formula	system	theory	remark	result
reaction Si3H8* → SiH3SiH2SiH2* + H* on Si-terminated PtSi(011) (axes b < a < c) precovered with 3.8 CH2CHCH2 per nm²	lateral cell area: 1.58 nm²	rev-vdW-DF2	this method missed its lab check on clean surfaces' barriers; the saddle has no imaginary mode on a rigid slab	activation barrier from the adsorbed reactant 0.73 eV; reverse activation barrier from the separately adsorbed products 1.23 eV; energy of the transition state relative to the gas-phase reactant 0.25 eV
reaction Ru(C2H5)Cp(CO)2* → Ru(C2H5)(CO)2* + (Cp)* on Ru(10-15) precovered with 1.8 (Cp) per nm²	lateral cell area: 1.69 nm²	r2SCAN+rVV10//rev-vdW-DF2	the same calculation in rev-vdW-DF2 missed its lab check on clean surfaces' barriers; the barrier may be far too high, as the path may not begin at the reactant's lowest pose; DFT didn't follow the whole path	activation barrier from the adsorbed reactant 1.16 eV; energy of the transition state relative to the gas-phase reactant -2.39 eV
the reaction HI* → H* + I* on Mo(110) precovered with 1.7 C6H6 per nm²	1.75 nm² cell	r2SCAN+rVV10//rev-vdW-DF2	the same calculation in rev-vdW-DF2 missed its lab check on clean surfaces' barriers	activation barrier from the adsorbed reactant 0.02 eV; reverse activation barrier from the separately adsorbed products 2.77 eV
reaction Hf(N(CH3)2)2(NH2)(Cp)* → Hf(HN(CH3)2)(N(CH3)2)Cp(NH)* on Hf/N-terminated HfN(100)	-	RPBE//rev-vdW-DF2	a much lower path may exist	activation barrier from the adsorbed reactant 1.58 eV
reaction Cu(cyclo[CH2CH2CHCHCH2CHCHCH])* → Cu* + cyclo[CH2CH2CHCHCH2CHCHCH]* on Al/Cu-terminated θ-CuAl2(101)	-	r2SCAN+rVV10//rev-vdW-DF2	the same calculation in rev-vdW-DF2 missed its lab check; the saddle has no imaginary mode on a rigid slab; the surface itself rearranges	activation barrier from the adsorbed reactant 0.37 eV
reaction AlF* → Al* + F* on Al-terminated D023-ZrAl3(110)	-	optB88-vdW//rev-vdW-DF2	the same calculation in rev-vdW-DF2 missed its lab check	activation barrier from the adsorbed reactant 0.24 eV; energy of the transition state relative to the gas-phase reactant -1.31 eV
scission of surface-bound CCCHCHCHCO into surface-bound CHCHCHCC and CO on Ir(100)	-	RPBE//rev-vdW-DF2	-	activation barrier from the adsorbed reactant 0.10 eV
reaction AlH2(dmap)* → AlH(dmap)* + H* on Al-terminated NiAl(100)	dmap: 1-dimethylamino-2-propoxide	rev-vdW-DF2	this method missed its lab check	activation barrier from the adsorbed reactant 0.53 eV; energy of the transition state relative to the gas-phase reactant -2.73 eV